Calculated properties

* Nb<sub>2</sub>W<sub>5</sub>C<sub>4</sub>O<sub>2</sub>N<sub>2</sub> (10-10) (P6<sub>3</sub>/mmc): r2SCAN (remark: perhaps lowered by a distortion) surface formation energy 3.36 J/m^2
* BiPdTe (100) (P2<sub>1</sub>3): r2SCAN surface formation energy 0.45 J/m^2